Within hybrid DFT (HSE06), Be at the Si position next to vanadium at the Si position in 4H-silicon carbide (4H polytype, charge 0, spin 1/2, on the hexagonal site of Si and the quasi-cubic site of Si, about C1 symmetry, nucleus: C with 3 Si at 1.86 Å, with the most spin) is found to have a smallest-magnitude principal value of the ¹³C hyperfine tensor of 16.5 MHz, an intermediate-magnitude principal value of the ¹³C hyperfine tensor of 16.6 MHz, a ¹³C hyperfine tensor eigenvalue with the largest absolute value of 168 MHz and a core spin-polarisation contribution to the ¹³C Fermi contact term of -57.8 MHz.
A Ge_C-Mg_C pair in C (carbon) (Fd-3m, #227) (charge -1, spin 1/2, about Cs symmetry, nucleus: C with 4 C at 1.55 to 1.58 Å, 2.56 Å from the atom with the most spin, mean of 2 alike) was studied in hybrid DFT (HSE06), where its smallest-magnitude principal value of the ¹³C hyperfine tensor equals 17.4 MHz, its intermediate-magnitude principal value of the ¹³C hyperfine tensor equals 17.5 MHz, its ¹³C hyperfine tensor eigenvalue with the largest absolute value equals 21.7 MHz and its core spin-polarisation contribution to the ¹³C Fermi contact term equals -0.87 MHz.